Calculations on the band of the bend of OH bonded to Si (mixed with the Si-O stretch of OH bonded to Si; motion of the slab's own bonds; the 3rd highest in wavenumber of 3 such; 2 modes per cell) at the reacting site before the step Hf-O-H* + TiCl4 → Hf-O-TiCl3* + HCl (earlier: HfCl4 binds at O-H and loses Cl as HCl, then H2O replaces the grafted group's Cl with OH, releasing HCl (three times)) on α-cristobalite SiO2(101) with 4.9 single silanols per nm² (1.6 nm² cell) with rev-vdW-DF2 (remark: not checked against measurements) yield an infrared intensity I⊥ (per cell, field perpendicular to the surface plane) of 30 km/mol.
With r²SCAN with HSE06 band edges, we obtain for Ta on Zn's site in Zn4SeS3 (space group P-43m) (an ordered alloy) (remark: spin-orbit coupling matters here, and is left out; less sure for a partly filled d or f shell; the host's gap may be too narrow) a (2+/1+) thermodynamic transition level above the valence band edge of 1.16 eV and a (2+/1+) thermodynamic transition level below the conduction band edge of 1.87 eV.
With LAK on r²SCAN geometries, we obtain for an O atom (bonded to 2 In and 3 Zn; to 2 In and 2 Zn without the defect; 3.81 Å from the defect) at an O vacancy with one H 2.1 Å away (charge -1; as H on metal; the missing O was bonded to 2 In and 2 Zn; the metals nearest to the vacant site are Zn at 1.7 Å, In at 2.0 Å, Zn at 2.3 Å, In at 2.6 Å and Zn at 2.6 Å) in amorphous In-Zn oxide (In:Zn = 1:3) (remark: such values missed their lab check; a learned potential made the glass; it may ionize in a larger cell; metals trap two of the electrons, and in HSE06 such forms are almost never as stable as charge +1) a nuclear quadrupole coupling constant C_Q of ¹⁷O of -1.64 MHz.
Calculations on monoclinic (P21/c) HfO2 with Mg on 3.12% of the cation sites and Nb on 6.25% of the cation sites (stress-free, one quasi-random Hf29Nb2MgO64 cell) with r²SCAN+rVV10 yield a beta angle of the monoclinic unit cell of 99.2 deg and a V/N_cation of 34.03 Å3.
Calculations on a B vacancy adjacent to a C substitutional on B in zinc-blende BN (charge -1, spin 1/2, about Cs symmetry, nucleus: N with 3 B at 1.51 to 1.52 Å, with the most spin) with r²SCAN on HSE06 geometries (remark: in a test radical the isotropic part was over 25% off the all-electron value) yield a ¹⁴N Fermi contact hyperfine constant of 64.6 MHz and a ¹⁴N anisotropic hyperfine constant b (A∥ = a + 2b) of 32.1 MHz.
Calculations on a Ga substitutional on Zr adjacent to a F substitutional on O in monoclinic O₂Zr (charge +1, spin 1/2, on the O site with 3 Zr at a mean 2.09 Å, about C1 symmetry, nucleus: Zr with 7 O at 2.03 to 2.30 Å, 2.3 Å from the atom with the most spin) with PBEsol on HSE06 geometries (remark: a lower, rearranged state exists; the isotropic part is numerically unsure by about 3 MHz; the isotropic part lacks core polarization) yield an isotropic hyperfine parameter a for zirconium-91 of 5.58 MHz.
Calculations on an O vacancy with added NH near the interface of monoclinic HfO2(001) on amorphous SiO2 (0.7 Å into the monoclinic HfO2 from interface 1) with TASK (remark: one site in one model; the passivant doesn't stay bonded at the defect; the defect moves or rebonds away from this site; the same calculation in HSE06 missed its lab check) yield an E(+4/+3) − Ev, m-HfO₂ of 0.75 eV.
Calculations on the aqueous oxidation of the Si-As bond of SiH2(OH)-AsH2 (a cluster model of arsenic-doped silicon) by H2O2 with F⁻ (3 further explicit waters, etchant at 1 mol/L, its parts already together, an alternative to the lowest path found, multistep oxidation) with ωB97M-V/SMD//B3LYP-D4 (remark: this method missed its lab check) yield a Gibbs free energy barrier at 25 °C (largest rise from the reactants or any preceding minimum) of 73.1 kJ mol⁻¹.
With r2SCAN, we obtain for zirconium replacing silicon at the Frank partial dislocation bordering an inserted extra plane in cubic Si (space group Fd3̄m, #227) (Burgers vector 1/3⟨111⟩, line along ⟨110⟩, fault plane (111), core structure: 5/7 ring, with every atom fourfold, one defect per 15.4 Å of line) a shortest interatomic distance to Zr at the core in charge state 0 of 2.57 Å, a net atomic charge of Zr at the dislocation core from Löwdin population analysis, charge state 0 of 0.65 e, a separation between the most favourable binding site and the centre of the dislocation core in charge state 0 of 1.8 Å and an excess Voronoi volume of its most stable site in the clean dislocation core, for charge state 0 of 5.0 %.
With PW6B95-D3(BJ)//ωB97X-D3(BJ), we obtain for the product complex of the gas-phase silylation Sc(acac)3 + SiH4 → Sc(SiH3)(acac)2 + Hacac (singlet; Hacac: acetylacetone (enol), acac: acetylacetonate) (remark: not checked against measurements) a H_rel (298 K, separated reactants as zero) of 169.9 kJ mol⁻¹.
With transition-state theory on r²SCAN+rVV10, we obtain for the reaction Al-N + H2 → Al-H + H-N of one molecule with one Al-N bond in amorphous Al3O3N (at one 1.89 Å bond picked as typical, with the attacked Al bonded to 1 O and 3 N, and the leaving N to 4 Al at angles of 82°, 88° and 114° to the bond) (remark: not checked against measurements; a learned potential made the glass; other bonds change too; rough, as the saddle's unstable mode wasn't resolved; the attacked bond doesn't fully break; no tunnelling or back reaction) a base-10 logarithm of the ZPE-inclusive rate prefactor in s⁻¹ at 25 °C of 14.3, a base-10 logarithm of the ZPE-inclusive rate prefactor in s⁻¹ at 400 °C of 13.5 and a base-10 logarithm of the ZPE-inclusive rate prefactor in s⁻¹ at 900 °C of 13.2.
Calculations on a Zn atom (bonded to 3 O at 1.85 to 1.99 Å; 3.9 Å from the defect's centre; 0.4 Å into the amorphous InGaZnO4 from the interface) at N on O's site with added H (charge +6; 3.7 Å into the amorphous InGaZnO4 from the interface) in a stack of a-Al₂O₃ on a-InGaZnO₄ with PBEsol ΔSCF on HSE06 geometries (remark: atoms' shifts narrowly missed their lab check; one small model of the interface; includes a wider rearrangement of the stack; an unsure alignment; atoms move off their sites) yield a Zn 2p core-electron binding energy shift (ΔCEBE), zeroed at the interior average of the amorphous InGaZnO₄ film without the defect of 1.82 eV, an initial-state component of the Zn 2p binding-energy shift, referenced to the average peak position inside the pristine a-InGaZnO₄ of 1.79 eV and a Zn 2p binding energy shift arising from final-state effects, relative to the average line inside the amorphous InGaZnO₄ in the absence of the defect of 0.03 eV.
Calculations on an O atom (bonded to 2 Ga and 1 Zn at 1.87 to 1.94 Å) in a-InGaZnO (In:Ga:Zn = 1:4:1) (no defects, quench #8) with r2SCAN (remark: such values missed their lab check; a learned potential made the glass) yield a nuclear quadrupole coupling constant C_Q of ¹⁷O of 5.52 MHz and an electric-field-gradient (EFG) asymmetry η of 0.27.
With HSE06, we obtain for a Hf substitutional on Al adjacent to a Hf substitutional on Al in wurtzite AlN (charge -1, spin 1/2, about Cs symmetry, nucleus: Al with 4 N at 1.86 to 1.90 Å, 3.14 Å from the atom with the most spin, mean of 2 alike) (remark: the isotropic part lacks core polarization) a ²⁷Al Fermi contact coupling A_iso of 10.7 MHz and a ²⁷Al anisotropic hyperfine constant b (A∥ = a + 2b) of 0.17 MHz.
With r²SCAN+rVV10, we obtain for a surface Hf atom (bonded to 6 O; 2.1 Å below the adsorbate-free surface's top heavy atom) beside reacted Ta(NtBu)(NEt2)3 (turned into C16H40N4Ta (with H from the slab, on O)) on hydroxylated (1̄11) surface of monoclinic HfO₂ with 2.3 terminal and 2.3 bridging OH groups per nm² (areal coverage of 0.57 per square nanometer) (remark: other products may be lower) a smallest bonded Hf–O distance of 2.03 Å and a longest Hf–O bond length of 2.15 Å.
Calculations on a free-standing (100) film of 8 cation layers cut from rock salt (Fm-3m) ZnO (2×2 cell, with 2 H2O taken up on each face per 36 Å² cell) with one-shot HSE06 on r²SCAN+rVV10 orbitals and geometries (remark: not checked against measurements) yield an E − E(bulk P63mc wurtzite + free H₂O) at 0 K of 289.7 meV per cation and an energy of the crystal that it was cut from relative to the bulk wurtzite (P63mc) phase of 256.7 meV per cation.